Simulation summary

Q: What does rev-vdW-DF2 give for an ordered monolayer of the carboxylic acid C12H24O3 (R-COOH → RCOO* + ½ H2, R = 11-hydroxyundecyl) on bare (111)-oriented silver surface (4.63 molecules/nm², 1 per cell)?
A: The number of tail bonds in the gauche conformation is 0 per cell, the average number of molecule–surface bonds is 3 per molecule and the average length of the bonds between the molecule's oxygen and surface silver is 2.36 Å.

Task: estimate the PBEsol on r2SCAN+rVV10 geometries result for an unsupported (101) thin film of I41/amd anatase TiO2 with a thickness of 6 metal-atom layers (2×1 cell, bare, 1 Zn_Ti + 1 V_O per 39 Å² cell, dopants in the second cation layer) (remark: not checked against measurements).
Answer: solution energy (taking up wurtzite ZnO and giving off rutile TiO2) 1.565 eV per Zn and dopant-induced shift in the vacuum-level step ΔE_vac (dopant side minus far side) -0.28 eV

Task: estimate the HISS result for a V_N+OH defect near the interface of a Si3N4 layer on Si(001) (distance from interface 1 into the Si: 0.1 Å) (remark: one site in one model; a metastable level in HSE06; the passivant doesn't stay bonded at the defect; the same calculation in HSE06 missed its lab check).
Answer: +2/+1 trap level above the silicon valence band edge 0.44 eV

Q: What does DFT (LDA) give for the P21/c monoclinic phase of HfO2 with Lu dopants at 6.25% of cation sites and charge-neutralizing O vacancies at 1.56% of sites (coherent with the (111) plane of the polar phase at -2% biaxial strain, in its own most stable orientation, one SQS supercell (Hf30Lu2O63)) (remark: not checked against measurements; the monoclinic phase is strongly distorted)?
A: The relative energy (polar Pca2_1 film = 0) is 20.9 meV per formula unit.

Q: What does binary-encounter-Bethe (BEB) theory on G0W0 levels//ωB97X-D3(BJ) give for gaseous n-C6H14 (name: hexane) (remark: not checked against measurements)?
A: The electron energy E_max at peak ionization cross section is 72 eV.

Q: What does RPBE ΔSCF on r2SCAN+rVV10 geometries give for a C atom (in C16H41HfN4, which has no bond to the surface; bonded to 2 H, N and C; C-N 1.50 Å, C-C 1.52 Å; one of 3 alike) of reacted Hf(NEt2)4 (turned into C16H41HfN4 (with H from the slab, with no bond to the surface)) on Ru(0001)-(1×1)-H with H in all fcc hollows (0.63 nm⁻² coverage) (remark: its lab check passed, but had no case like this; other products may be lower; the hole is probably overscreened in this small cell)?
A: The C 1s binding energy (referenced to the Fermi level, calibrated to one measured line) is 286.96 eV.

Task: estimate the hybrid DFT (HSE06) result for a H interstitial defect next to a H interstitial defect in cubic yttrium oxide (charge -1, spin 1/2, about C3 symmetry, nucleus: Y with 6 O at 2.25 to 2.34 Å, 4.44 Å from the atom with the most spin, mean of 3 alike) (remark: this charge is never the stable one).
Answer: Voronoi atomic spin population ρ 0.001 electrons, spin-up minus spin-down p occupation in the atom's PAW sphere 0.001 electrons and Nd↑ − Nd↓ in the atom's PAW sphere 0.001 electrons

Q: What does r2SCAN+rVV10//rev-vdW-DF2 give for CH3C* on Rh(100) (periodic surface cell of 1.16 square nanometres)?
A: The integral formation energy per adsorbate at 10.3 nm⁻², CH4(g)/H2(g) references is 1.57 eV.

Task: estimate the r2SCAN ΔSCF on r2SCAN+rVV10 geometries result for a C atom (bonded to 3 H and C) of intact adsorbed EtCOOH on clean Ge(100)-p(2×2) surface with asymmetric dimers (0.78 nm⁻² coverage).
Answer: BE(C 1s) relative to E_vac of the surface prior to adsorption (single-line experimental calibration) 290.19 eV

Q: What does HSE06 on r2SCAN geometries give for an O atom (bonded to 4 In; 3.47 Å from the defect) at interstitial H (charge -1; as a hydroxyl; nearest metals In at 2.6 Å, In at 2.8 Å, In at 2.8 Å, In at 2.8 Å and Ga at 2.8 Å) in amorphous In-Ga-O with In:Ga = 2:1 (remark: such values missed their lab check; a learned potential made the glass; metals trap two of the electrons, and in HSE06 such forms are almost never as stable as charge +1; includes a lasting rearrangement of the glass)?
A: The ¹⁷O C_Q is 3.98 MHz.

Q: What does r2SCAN on r2SCAN+rVV10 geometries give for the reaction Zn-O + NH3 → Zn-NH2 + H-O of one molecule with one Zn-O bond in amorphous ZnSnO3 (at one 2.1 Å bond picked as typical, with the attacked Zn bonded to 6 O, and the leaving O to 3 Zn and 1 Sn at angles of 89°, 107° and 148° to the bond) (remark: barely checked against measurements; a learned potential made the glass; other bonds change too; probably about 0.2 eV too low, to judge by coupled cluster on molecules; the search is unsure in glasses with a metal; includes the molecule's move from another atom, where it may react more easily)?
A: The barrier height from the molecule's lowest-energy configuration adjacent to the bond is 0.55 eV.

Q: What does r2SCAN with HSE06 band edges give for a W interstitial defect in sphalerite (zinc sulfide) (remark: a lower state may be missing; spin-orbit coupling matters here, and is left out; less sure for a partly filled d or f shell; an unsure finite-size correction; the host's gap may be too narrow)?
A: The (2+/3+) triple donor level above the valence band is 1.03 eV and the (2+/3+) triple donor level below the conduction band is 2.35 eV.

Task: estimate the r2SCAN+rVV10 + harmonic transition-state theory on rescaled r2SCAN geometries and vibrations result for diffusion of interstitial Ar in cubic AlOs (#221) (p(Ar) = 1 bar, dilute-solution approximation, compound formation neglected) (remark: not checked against measurements; the small cell strains the interstitial, raising its energy; the small cell strains the saddle, raising its energy).
Answer: base-10 logarithm of the permeability in atoms per meter per second at 100 °C -158.8, base-10 logarithm of the permeability in atoms per meter per second at 400 °C -81.1 and base-10 logarithm of the permeability in atoms per meter per second at 800 °C -45.1

Task: estimate the HSE06 on r2SCAN geometries result for an In atom (bonded to 5 O; 2.95 Å from the defect) at an O vacancy holding one H (charge -1; as H on metal; the missing O was bonded to 3 In and 1 Zn; nearest metals In at 2.1 Å, Zn at 2.3 Å, In at 2.4 Å, In at 2.4 Å and In at 3.1 Å) in a-InGaZnO (In:Ga:Zn = 1:3:6) (remark: such values missed their lab check, which had only other elements; a learned potential made the glass; it may ionize in a larger cell; metals trap two of the electrons, and in HSE06 such forms are almost never as stable as charge +1).
Answer: ¹¹⁵In NMR quadrupolar coupling parameter C_Q 164 MHz

Q: What does PBEsol on HSE06 geometries give for Hf-site In next to Hf-site Lu in monoclinic hafnium oxide (charge -1, spin 1/2, about C1 symmetry, nucleus: Hf with 7 O at 2.05 to 2.21 Å, 2.1 Å from the atom with the most spin) (remark: this charge is never the stable one)?
A: The Voronoi atomic spin population ρ is -0.012 electrons.

Q: What does LAK on r2SCAN geometries give for a Ga atom (bonded to 5 O at 1.89 to 2.11 Å) in a-InGaZnO (In:Ga:Zn = 1:2:1) (no defects, quench #8) (remark: such values missed their lab check; a learned potential made the glass)?
A: The nuclear quadrupole coupling constant C_Q of ⁷¹Ga is -19.2 MHz.

Task: estimate the DFT (r2SCAN) result for Hf-site W next to an O vacancy in HfZrO4 (HZO) (#7) (alloy with ordered site occupancies, energetically preferred defect structure taken separately for each charge) (remark: not checked against measurements).
Answer: (3+/4+) transition level above the valence band 2.34 eV, rate of change with pressure of ET − EV for the (+4/+3) level -17 meV/GPa and pressure coefficient of the (+4/+3) transition level relative to the conduction band, as depth below the CBM 30 meV/GPa

Q: What does DFT (r2SCAN) give for SnO2 (P42/mnm) doped on the O site at an atomic ratio Se/(Se + O) = 1.04% (5.7×10²⁰ cm⁻³) (periodic array of neutral dopants, at the undoped r2SCAN lattice, site symmetry m) (remark: not checked against measurements; another form is close in energy, and other methods may prefer it)?
A: The mean bond distance between the selenium atom and its first neighbours is 2.411 Å, the shortest bond length around Se is 2.376 Å, the longest first-neighbour distance around the selenium atom is 2.428 Å, the Se offset from the regular lattice position is 0.59 Å, the average nearest-neighbor distance of the replaced atom in the undoped crystal is 2.064 Å and the average relative lattice constant change expected on relaxing the supercell is 0.327 %.

Task: estimate the LAK on r2SCAN geometries result for a Zn atom (bonded to 5 O at 1.90 to 2.21 Å) in amorphous In-Zn oxide (In:Zn = 2:1) (defect-free, quenched sample 6) (remark: such values missed their lab check; a learned potential made the glass).
Answer: ⁶⁷Zn NMR quadrupolar coupling parameter C_Q 13.7 MHz

Q: What does r2SCAN ΔSCF give for Al-site Zn next to a N vacancy in wurtzite aluminum nitride (#186) (charge -2, atom: Zn with 3 N at 2.07 to 2.20 Å and 1 Al at 2.62 Å, part of the defect) (remark: such values missed their lab check, which had only other elements)?
A: The Zn 2p binding energy minus that of zinc substituting for aluminum in charge state -1 is -0.51 eV, the Zn 2p BE shift due to initial-state effects, relative to the Zn-on-Al defect at q = -1 is 0.04 eV and the Zn 2p XPS shift due to final-state effects (referenced to zinc substituting for aluminum in the -1 charge state) is -0.55 eV.

Task: estimate the DFT (r2SCAN) result for an O atom (bonded to 2 In and 2 Zn; 2.86 Å from the defect) at an O vacancy holding one H (charge +1; as H on metal; the missing O was bonded to 2 In and 2 Zn; nearest metals Zn at 1.9 Å, In at 2.0 Å, Zn at 2.3 Å, In at 2.4 Å and Zn at 3.3 Å) in amorphous In-Zn-O with In:Zn = 1:2 (remark: not checked against measurements; a learned potential made the glass; without the cell's charged background, about 0.2 eV higher per unit of positive charge; with the core hole its sign may differ).
Answer: O 1s XPS binding energy shift (initial-state approximation) referenced to the mean of all O sites in the defect-free film 0.14 eV and initial-state oxygen 1s core-electron binding energy minus that of the same atom without the defect -0.20 eV

Task: estimate the hybrid DFT (HSE06) result for Nb-site Ni in B-niobium pentoxide (#15) (μi = μi(pure element) for every species) (remark: a hybrid suits this metal reservoir poorly; not checked against measurements).
Answer: defect formation enthalpy with the Fermi energy at midgap 8.04 eV, preferred defect charge q with the electron chemical potential at mid-gap -3 e, E_form at the VBM (q = +3) 5.65 eV, E_form at the VBM (q = +1) 7.88 eV, E_form at the VBM (q = -2) 12.55 eV and E_form at the VBM (q = -3) 14.16 eV

Q: What does DFT (PBEsol) give for As replacing Si at the coincidence heterointerface of the tetragonal polymorph of MoSi2, (110) face, and the N-terminated (0001) face of WC-prototype TaN (Γ = 1/0.71 atoms/nm², 4:9 interface supercell, twisted by 0.1°, TaN lattice strained 2.8% and 2.5%) (remark: not checked against measurements; an idealized interface, with no sites tried inside the TaN)?
A: The minimum segregation energy over all sites, relative to a substitutional site in bulk MoSi2 (negative if bound) is -0.75 eV.

Task: estimate the r2SCAN+rVV10 result for the ligand transfer Cl* + BBr3 → Br* + BClBr2, which hands Br to a top Mg atom (originally bonded to 5 Cl) on MgCl2 (10-14) (in-plane supercell area: 1.56 nm2).
Answer: ZPE contribution to the adsorption energy of the unreacted adsorbed state 0.02 eV and zero-point vibrational energy correction to the overall reaction energy, separated reactants to separated products 0.00 eV

Q: What does transition-state theory on ωB97M-V//r2SCAN+rVV10 give for the reaction OH* + N2H4 → NHNH2* + H2O (surface group's replacement) on hydroxylated wurtzite ZnO(0001), with 5.6 bridging OH per nm² (1.08 nm² cell) (remark: not checked against measurements; a more strongly bound state lies off this path; the polar slab has an unscreened field; the product isn't quite the equation's; the products lie above the transition state)?
A: The log10[k(100 °C)/s⁻¹], starting from the adsorbed state is 9.6, the log10[k(200 °C)/s⁻¹], starting from the adsorbed state is 10.1, the log10[k(300 °C)/s⁻¹], starting from the adsorbed state is 10.5 and the log10[k(400 °C)/s⁻¹], starting from the adsorbed state is 10.8.

Task: estimate the HSE06 (partly with r2SCAN force constants) + T-matrix result for In-site Be in zinc-blende indium phosphide (charge state -1) (remark: not checked against measurements; the defect's scattering is probably a little low; a charged defect's resonance can depend on the cell's size).
Answer: ν_res, lowest resonant scattering frequency of phonons, sharp or broad, from phase shifts 3.3 THz

Task: estimate the PBEsol on HSE06 geometries result for C on O's site next to N on O's site in monoclinic ZrO2 (P21/c) (charge 0, spin 1/2, on the O site with 4 Zr at a mean 2.21 Å and the O site with 3 Zr at a mean 2.09 Å, about C1 symmetry, nucleus: Zr with 5 O at 2.03 to 2.46 Å, 1 C at 2.13 Å and 1 N at 2.15 Å, 2.15 Å from the atom with the most spin) (remark: this charge is never the stable one).
Answer: ⁹¹Zr quadrupole coupling constant CQ -55.2 MHz and Voronoi atomic spin population ρ 0.021 electrons

Task: estimate the r2SCAN+rVV10 result for an O atom (bonded to C, and to Ga of the surface) of intact adsorbed HCOOH on clean (110)-oriented In0.5Ga0.5As surface (0.69 nm⁻² coverage) (remark: the alloy is an ordered stand-in).
Answer: d_O-C 1.23 Å, O–Ga bond length to the surface 2.07 Å and height relative to the topmost heavy atom of the surface before adsorption 0.8 Å

Task: estimate the rev-vdW-DF2 with HSE06 band edges result for Al-site Bi in luzonite AlGa3As4 (#215) (atomically ordered alloy, each species in equilibrium with its pure elemental phase) (remark: not checked against measurements).
Answer: defect formation enthalpy with the Fermi energy at midgap 2.85 eV and preferred defect charge q with the electron chemical potential at mid-gap 1 e

Q: What does DFT (PBEsol) give for boundary diffusion of the substitutional-P/Al-site-vacancy pair along the Σ3 (111) symmetric tilt boundary with [1-10] tilt axis in CsCl-type RhAl (remark: not checked against measurements)?
A: The energy of the defect at the boundary minus that of the same defect in bulk RhAl is -1.91 eV.

Task: estimate the DFT (r2SCAN) result for the nearest metal to an H on metal at an O vacancy holding one H (charge -1; with two electrons trapped on metals) in amorphous Ga-Zn oxide (Ga:Zn = 5:1) (remark: such values missed their lab check; a learned potential made the glass; some sites include a lasting rearrangement of the glass).
Answer: magnitude of the ⁷¹Ga quadrupole coupling constant C_Q, averaged over 21 sites where the metal is Ga 21.2 MHz, ⁷¹Ga QCC magnitude (C_Q), min. of 21 sites where the metal is Ga 6.1 MHz, ⁷¹Ga QCC magnitude (C_Q), max. of 21 sites where the metal is Ga 37.0 MHz, 1σ site-to-site scatter of the unsigned ⁷¹Ga quadrupole coupling C_Q (e²qQ/h) for 21 sites where the atom in question is Ga 7.8 MHz, mean abs. C_Q(⁷¹Ga), 12 GaO_3H_1 sites 21.8 MHz and mean abs. C_Q(⁷¹Ga), 9 GaO_4H_1 sites 20.5 MHz

Q: What does DFT (LDA) give for the polar Pca2₁ phase of HfO2 with 12.5 cat.% Al and 6.25 cat.% W (fully relaxed, one Hf26Al4W2O64 special quasirandom structure (SQS), single-domain, x_1 along the long axis and x_3 along P, with P referenced to fluorite) (remark: not checked against measurements)?
A: The C11 is 317 GPa, the C22 is 378 GPa, the C33 is 373 GPa, the C23 is 121 GPa, the C13 is 85 GPa and the C12 is 115 GPa.